DFT results

optB88-vdW run on Mg5YPt (space group Cmcm), Zn substituting for Pt, 1 in 6 (remark: doubtful: it includes the strain energy of another functional's geometry) finished: substitutional energy = 2.03 eV
HSE06 run on trigonal Ge7 Sn5 (space group P3), P_Ge defect (next to 1 Ge and 3 Sn), 1-in-21 replacement (remark: doubtful) finished: substitutional energy = 0.20 eV
r2SCAN run on orthorhombic Cd1 Cu2 Se2 Sn1 Te2 (space group Fmm2), Cl_Te defect, 1-in-8 replacement finished: substitutional energy = -0.46 eV
r2SCAN run on tetragonal Ba2 Ge4 Ir1 Pt3 (space group P4̄m2), Sr_Ba defect, 1-in-8 replacement finished: substitutional energy = -0.24 eV
r2SCAN+rVV10 run on orthorhombic Al2 B3 N5 (space group Imm2), Ga_B defect (site 2 of 2), 1-in-15 replacement finished: substitutional energy = 1.43 eV
r2SCAN run on tetragonal Pd2 Rh1 (space group I4/mmm), Ir_Rh defect, 1-in-9 replacement finished: substitutional energy = 0.27 eV
r2SCAN run on chalcopyrite ZnSiP₂, Bi_Si defect, 1-in-8 replacement finished: substitutional energy = 2.67 eV
LDA run on Hg7Se2Te5 (space group P1), Sb substituting for Hg (site 5 of 7), 1 in 14 (remark: doubtful: it includes the strain energy of another functional's geometry) finished: substitutional energy = 1.40 eV